First-principles data

Formula & Symmetry & Case & Functional & Remark & Result \\
\hline
rhombohedral Ba4HfO6 & R-3c, No. 167 & Ta-for-Hf substitution (Ta_Hf), 1 in 4 & r2SCAN & - & total spin moment per cell 0.967 Bohr magnetons; maximum site-projected spin moment 0.080 Bohr magnetons \\
trigonal Zn6SSe2Te3 & P3m1, No. 156 & - & r2SCAN & - & calculated largest energy gap near the Fermi level 0.923 eV; calculated E_LUMO − E_HOMO 0.923 eV \\
orthorhombic Ge2Si3C3 & Amm2, No. 38 & neutral Si antisite on the C site (Si_C) (site 2 of 2), 32-atom cell & PBEsol & - & average outward breathing displacement of the defect's nearest neighbours 0.263 Å; maximum atomic displacement in the host lattice 0.272 Å \\
hexagonal MgLaZn (10-10) & P-62m, No. 189 & 19.1 Å film & HSE06 & - & calculated energy gap 0.0 eV \\
Ba3SrNi2O8 & Amm2 & - & PBEsol & - & ρ_calc 6.427 g/cc; average nearest-neighbor distance 2.116 Å; lattice constant a 5.509 Å; b 5.506 Å; unit-cell parameter c 12.69 Å; average distance d_avg from Ba to the 9 nearest atoms 2.708 Å \\
Ru3Ir2Co5 & P3m1 & Fe substituting for Co (site 1 of 5), 20% Fe & optPBE-vdW & - & N(E) within ~0.4 eV of E_F 1.200 states/eV per atom; spin polarization ratio near the Fermi energy -9.65 %; total spin moment per cell 7.982 Bohr magnetons; maximum site-projected spin moment 2.425 Bohr magnetons \\
BaSrIn & F-43m & (110) surface, 11.5 Å film & r2SCAN & - & N(E) within ~0.2 eV of E_F 1.488 states/eV per atom \\
CrTaC2 & P4/mmm & (110) surface, 10.8 Å film & HSE06 & doubtful & WF 4.3 eV \\
cubic ZrAuIn (110) & F-43m, No. 216 & 11.3 Å film & HSE12s & - & WF 4.2 eV \\
ScRuNiZn & F-43m & La substituting for Sc, 1 in 8 & PET-MAD-S 1.6 (machine-learned potential) & - & energy of substitution 1.6 eV \\
tetragonal Ti2Pd2GaBi & I-42d, No. 122 & - & TASK & - & electron band mass 1.00 m0 \\
Mg4La5Al & P4/mmm & (110) surface, 8.2 Å film & r2SCAN & - & calculated energy gap 0.0 eV \\